RbNbS$_{3}$ (rubidium niobium sulfide) in Cmc2$_{1}$, #36, (010) surface plane, slab thickness = 12.2 Å; optB88-vdW (remark: doubtful: it includes the strain energy of another functional's geometry); surface energy: 0.31 J/m²
Cd$_{2}$PbSTe$_{2}$ in P3m1, #156, $\mathrm{Hg_{Cd}}$ center (next to 4 Te), 1 out of 8; PBEsol; calculated widest gap near the Fermi level: 0.620 eV; calculated gap between filled and empty levels: 0.620 eV
TiNi4 in I4/m, (110) surface, 7.9 Å film; MS1; calculated band gap: 0.00 eV
Ti5Si3 in I4/mcm, neutral C interstitial, 32-atom cell; r²SCAN; largest shift of a host atom: 0.257 Å
tetragonal perovskite strontium hafnium oxide, $\mathrm{In_{Sr}}$ center, 1 out of 8; r²SCAN; substitution energy: 5.66 eV
intermetallic SrPtAuAl$_{5}$(100) surface in Imm2, #44, slab thickness = 10.3 Å; HSE06; calculated band gap: 0.00 eV
intermetallic CrZn$_{8}$ in I4/mmm, #139; r²SCAN; density of states within about 0.4 eV of the Fermi level: 0.263 states/eV per atom; spin polarisation near the Fermi level: -0.52 %; largest spin moment on one atom: 3.568 μB
intermetallic Sc$_{8}$RuCu$_{2}$(110) surface in C2/m, #12, slab thickness = 13.4 Å; optB86b-vdW; work function: 3.31 eV
intermetallic Sc$_{4}$IrCo$_{2}$ in R$\bar{3}$m, #166, neutral $\mathrm{Co_{Ir}}$ center, simulation box of 28 atoms; HSE06; density of states within about 0.4 eV of the Fermi level: 0.521 states/eV per atom
VFe$_{4}$AlSi$_{2}$ (vanadium iron aluminum silicide) in R$\bar{3}$m, #166, $\mathrm{Mo_{V}}$ center, 1 out of 4; r²SCAN; lattice constant a: 3.939 Å; lattice constant c: 19.33 Å; mean distance from the doped site to its 8 nearest neighbours: 2.425 Å; change in volume per atom: 1.347 %
intermetallic AuCu$_{7}$Sn$_{8}$ in P$\bar{3}$m1, #164, neutral $\mathrm{V_{Cu}}$ center (site 2 of 4), 48-atom supercell, elemental reference states; optB88-vdW (remark: doubtful: it includes the strain energy of another functional's geometry); formation energy: 0.07 eV
ZrRhAs in F-43m; HSE06; calculated band gap: 1.74 eV
Pt$_{5}$SnP (platinum tin phosphide) in P4/mmm, #123, neutral $\mathrm{V_{Pt}}$ center (12-fold site), 28-atom supercell, elemental reference states; rev-vdW-DF2 (remark: doubtful: it includes the strain energy of another functional's geometry); formation energy: -0.12 eV
scheelite calcium wolframate(101) surface, slab thickness = 14.2 Å; PBEsol; electron affinity: 2.00 eV
Cl$_{2}$F$_{4}$Rb$_{2}$W in C2/m, #12; r²SCAN; calculated band gap: 0.00 eV
CFeGe$_{2}$MnSc$_{2}$ in Cm, #8; HSE06 (remark: doubtful: it includes the strain energy of another functional's geometry); formation energy: -0.29 eV per atom
YSc$_{4}$InN$_{6}$ (yttrium scandium indium nitride) in P3m1, #156, $\mathrm{Zr_{Sc}}$ center (site 3 of 4), 1 out of 12; r²SCAN; substitution energy: -0.11 eV
intermetallic Ag$_{4}$CuIn in Cm, #8, neutral $\mathrm{V_{In}}$ center (12-fold site), simulation box of 36 atoms; OFR2; density of states within about 0.4 eV of the Fermi level: 0.291 states/eV per atom
Br$_{6}$MgRbSb(11$\bar{2}$0) surface in P312, #149, slab thickness = 3.5 Å; HSE06 (remark: doubtful: the cell's symmetry or starting geometry may have kept it from a lower structure); surface energy: 0.13 J/m²
Ta₃MoAs₃P in Cm, (010) facet, slab thickness = 6.7 Å; r²SCAN; work function: 4.82 eV
RbNaSe (rubidium sodium selenide) in P4/nmm, #129, (100) surface plane, slab thickness = 12.0 Å; LAK; ionization potential: 3.99 eV
Sb4P2TeS3 in Cm; r2SCAN+D4; calculated band gap: 0.28 eV
intermetallic Ti$_{3}$MoRuCo in P4mm, #99; LDA; density of states within about 0.4 eV of the Fermi level: 0.813 states/eV per atom
intermetallic NbNi$_{2}$Al in P4/mmm, #123, $\mathrm{Au_{Ni}}$ center, 25% Au doping; LDA; density of states within about 0.4 eV of the Fermi level: 0.695 states/eV per atom